Simulation summary

Si: silicon with 2 Si added, in charge state +2, structure e219ac
functional: PBEsol
energy relative to the starting structure: -0.66 eV

SiC: 4H-SiC with 1 B and 1 N added, and 1 C removed, structure 37669b
functional: PBEsol
energy relative to the starting structure: -2.26 eV

HfO2: polar orthorhombic HfO2 with 1 N, 1 Ti and 1 H added, and 1 Hf and 2 O removed, in charge state +2, structure 949fc3
functional: PBEsol
energy relative to the starting structure: -0.41 eV

GaN: GaN with 1 C, 1 O and 1 H added, and 2 Ga and 1 N removed, structure 49df2c
functional: PBEsol
energy relative to the starting structure: -14.94 eV

SiO2: α-quartz with 1 N and 1 O added, in charge state −2, structure ce223d
functional: PBEsol
energy relative to the starting structure: -0.63 eV

Ru: the Ru(0001) surface with 1 C, 2 N and 2 H added, structure d16dcc
functional: PBEsol
energy relative to the starting structure: -3.68 eV

MoS2: monolayer MoS2 with 2 C and 2 H added, and 2 S removed, structure 4b894f
functional: PBEsol
energy relative to the starting structure: -0.26 eV

In2O3: In2O3 with 2 Sn added and 3 In removed, in charge state −1, structure af1461
functional: r2SCAN meta-GGA
energy relative to the starting structure: -0.29 eV